* Sr4RhAg2 [C2/m], (110) surface, 8.8 Å film: SOGGA (remark: doubtful: it includes the strain energy of another functional's geometry) specific surface energy 0.64 J/m2
* WMo4S4Se6, Br_Se defect (site 1 of 6) in a sheet, 1 in 12: DFT-LDA (remark: doubtful: it includes the strain energy of another functional's geometry) substitution energy E_sub 0.81 eV
* Pt3In2 [P6_3/mmc], Hf_In defect (site 2 of 3), 1 in 16: DFT (PBEsol) substitution energy E_sub -0.94 eV
* Cs2TlVSe4 [I-42m]: DFT (PBEsol) (remark: without LO-TO splitting) highest Γ-point phonon frequency 381 cm⁻¹
* Ti3TaAl2C2(11-20) surface [P3m1], 4.6 Å film: HSE06 hybrid DFT work function Φ 3.79 eV
* Sc2FeRh5B2 [P4/mbm], Zr_Sc defect, 1 in 8: DFT (PBEsol) density of states N(E) averaged over approximately EF ± 0.4 eV 0.486 states/eV per atom, spin polarization near the Fermi level -21.67 %, total magnetization of the cell 16.6 Bohr magnetons, largest atomic spin magnetic moment 3.190 Bohr magnetons
* BST50 [Fm-3m]: DFT (PBEsol) cell volume per atom 12.2 Å3/atom
* Ti2Nb2Mo2CoCu [P-4m2]: optB88-vdW (remark: doubtful: the smearing may have much effect on the result) magnetic moment per atom 0.00 μ_B/atom
* Nb3GeC [Cmcm]: DFT (PBEsol) density of states N(E) averaged over approximately EF ± 0.4 eV 0.436 states/eV per atom
* La6P5S(010) surface [C2/m], 12.6 Å film: r2SCAN+D4 specific surface energy 1.51 J/m2
* Sm3AlC [Pm-3m], Si substituting for Al, 1 in 8: DFT (PBEsol) length of lattice vector a 4.928 angstrom, avg. dopant–NN distance (12 neighbors) 3.434 angstrom, volumetric strain based on volume per atom -0.684 %
* InAl5P2Bi3As [P1]: MACE-MPA-0 (machine-learned potential) cell volume per atom 27.6 Å3/atom
* SrMg2Pt [R3m]: PET-MAD-S 1.6 (machine-learned potential) minimum optical phonon frequency ω_min at the Γ point (imaginary modes negative) 75.42 cm⁻¹
* Co2Ag2Cu [C2/m]: HSE06 hybrid DFT (remark: doubtful: it includes the strain energy of another functional's geometry) E_f 0.18 eV atom⁻¹
* Na2LiBiO4 [Fmmm]: HLE16 optical transition energy (median) 4.908 eV
* kesterite Cu2ZnGeTe4: rMS-RPBEl calculated largest energy gap near the Fermi level 0.267 eV, calculated energy separation between the highest filled and lowest empty states 0.000 eV
* PdNiSn(010) surface [P2_1/m], 9.4 Å film: SG4 density of states N(E) averaged over approximately EF ± 0.2 eV 0.581 states/eV per atom
* Ni2AgCuAl6(11-20) surface [P3m1], 4.1 Å film: MACE-MPA-0 (machine-learned potential) specific surface energy 1.15 J/m2
* KGeNO(100) surface [Pca2_1], 5.7 Å film: GAM ionization potential (IP) 3.93 eV
* TiSi3O8 [C2]: Hartree-Fock calculated largest energy gap near the Fermi level 14.90 eV, calculated energy separation between the highest filled and lowest empty states 14.90 eV
* SrCaCuGe2Si [Fmmm]: v2-sregTM density of states N(E) averaged over approximately EF ± 0.4 eV 0.239 states/eV per atom
* InGa4Al3P8 [Pm], Ge_Ga defect (site 3 of 3), 1 in 8: r2SCAN meta-GGA substitution energy E_sub 1.84 eV
* Mo3Ru2Ni [P-6m2]: MS-B86bl density of states N(E) averaged over approximately EF ± 0.4 eV 0.878 states/eV per atom
* LaTaSi3(11-20) surface [P6_3/mmc], 12.4 Å film: r2SCAN+SOC calculated band gap 0.00 eV